Calculated properties

Formula, System, Functional, Remark, Vertical IP [eV], IP_ad (cation rearranges during geometry optimization) [eV], EA (vertical) [eV], Adiabatic electron affinity (EA_a) [eV], Vertical detachment energy of the anion [eV]
gaseous WH6, name: tungsten hexahydride, PBE0-D3(BJ)//ωB97X-D3(BJ), not checked against measurements, 10.75, 8.62, 0.91, 1.42, 2.55